Computed values

Q: What does DFT-PBEsol give for Ir(111) with 25% of its top-layer atoms replaced by Ni (remark: the added element's arrangement is assumed)?
A: The E_vac − EF is 5.50 eV.

Q: What does PBEsol on HSE06 geometries give for the point defect N_O in cubic In2O3 (charge 0, spin 1/2, about C1 symmetry, nucleus: In with 5 O at 2.10 to 2.21 Å and 1 N at 2.48 Å, 2.48 Å from the atom with the most spin) (remark: the isotropic part lacks core polarization)?
A: The indium-115 isotropic HFC constant is -143 MHz and the ¹¹⁵In dipolar hyperfine coupling T (A∥ = A_iso + 2T) is 13.9 MHz.

Task: estimate the r²SCAN+rVV10 result for the reaction H2(g) → H* + H* (dissociative adsorption; H goes to the N rest atom and H to the Ga adatom) at an adatom and the nearest rest atom (bare Ga and bare N) on clean Ga-adatom GaN(000-1)-(2×2) surface (slab model with a 1.05 nm² lateral cell) (remark: not checked against measurements).
Answer: binding energy before reaction (negative if bound) -0.10 eV and product energy referenced to the separated reactants -2.86 eV

Task: estimate the PBEsol on r²SCAN geometries result for an interstitial In atom in sp²-bonded a-BN (q = +2 e, Fermi level in mid-gap, arithmetic mean over the global-minimum sites of the cells) (remark: not checked against measurements; the glass is a bond-switching model; the glass settled further in some cells; charge or spin leaves the guest in some cells).
Answer: formation energy with μ_In = E(bulk In) 2.00 eV and solution energy referenced to the isolated In atom -0.72 eV